Computed values

formula	system	method	remark	log10 of the pseudo-first-order rate constant in s⁻¹ at 100 Pa of co-reactant and 200 °C	log10 of the pseudo-first-order rate constant in s⁻¹ at 100 Pa of co-reactant and 300 °C	log10 of the pseudo-first-order rate constant in s⁻¹ at 100 Pa of co-reactant and 400 °C
the gas-phase reaction Rh(MeCp)(C2H4)2 + H2 → RhH(C2H4)2 + MeCpH	-	transition-state theory on CCSD(T)//PBE0-D3(BJ)	not checked against measurements; the saddle lies below the separated products; oxidative addition wasn't searched	-15.7	-12.2	-9.8
gas-phase reaction HfMe4 + H2O → HfMe3(OH) + CH4	-	transition-state theory on ωB97M(2)//PBE0-D3(BJ)	not checked against measurements; a structure keeps a stray imaginary mode; the reactants first form a complex; the barrier from the reactants' complex may be much higher	3.6	3.5	3.5
gas-phase reaction NbCl5 + H2 → NbHCl4 + HCl	-	transition-state theory on CCSD(T)//PBE0-D3(BJ)	not checked against measurements	-8.0	-5.9	-4.4
gas-phase reaction TiMe4 + HF → TiMe3F + CH4	-	transition-state theory on r2SCAN-D4//PBE0-D3(BJ)	not checked against measurements; the reactants first form a complex; the barrier from the reactants' complex may be much higher	4.8	4.6	4.4
gas-phase reaction TaMe5 + H2O → TaMe4(OH) + CH4	-	transition-state theory on CCSD(T)//PBE0-D3(BJ)	not checked against measurements; the barrier from the reactants' complex may be much higher	0.8	1.1	1.3
gas-phase reaction In(dmap)3 + H2O → In(OH)(dmap)2 + Hdmap	dmap: 1-dimethylamino-2-propoxo	transition-state theory on r2SCAN-D4//PBE0-D3(BJ)	not checked against measurements; the saddle lies below the separated products; the reactants first form a complex; the barrier from the reactants' complex may be much higher	4.4	4.0	3.7
the gas-phase reaction WOCl4 + H2 → W(O)HCl3 + HCl	-	transition-state theory on ωB97M(2)//PBE0-D3(BJ)	not checked against measurements	-12.9	-9.9	-7.8
gas-phase reaction Ge(NMe2)4 + H2S → Ge(NMe2)3(SH) + HNMe2	-	transition-state theory on r2SCAN-D4//PBE0-D3(BJ)	not checked against measurements; the barrier from the reactants' complex may be much higher	-3.9	-2.8	-2.1